CoCuAl5 (R3m) was studied in EAM (force field) (remark: doubtful: it relaxed to a cell whose proportions differ from the given one's by over 8%), where its shear modulus (Hill average) equals 37.27 GPa, its Young's modulus (Hill average) equals 98.45 GPa, its elastic constant C11 equals 153.3 GPa, its elastic constant C12 equals 71.18 GPa, its elastic constant C13 equals 60.03 GPa and its elastic constant C33 equals 137.9 GPa.

Within HISS+SOC, 2H-BaNiO3 (P63/mmc) is found to have a shear modulus (Hill average) of 28.90 GPa, a Young's modulus (Hill average) of 79.38 GPa, an elastic constant C11 of 181.7 GPa, an elastic constant C12 of 69.42 GPa, an elastic constant C13 of 34.68 GPa and an elastic constant C33 of 314.5 GPa.

Within MACE-MPA-0 (machine-learned potential), VCu7Ru (Imm2) is found to have a shear modulus (Hill average) of 52.03 GPa, a Young's modulus (Hill average) of 139.4 GPa, a highest zone-centre vibration of the computed cell of 254.3 cm⁻¹, an energy of mixing from VRu8 and VCu8 in the I4/mmm structure of 30.35 meV/atom, a Poisson's ratio (Hill average) of 0.339 and a longitudinal speed of sound in a polycrystal of 4.929 km/s.

Within Stillinger-Weber (force field), Cd2Hg3STe4 (Cm) is found to have a shear modulus (Hill average) of 17.54 GPa, a Young's modulus (Hill average) of 46.75 GPa, a Poisson's ratio (Hill average) of 0.333, a longitudinal speed of sound in a polycrystal of 3.129 km/s, a transverse speed of sound in a polycrystal of 1.566 km/s and an elastic Debye temperature of 165.1 K.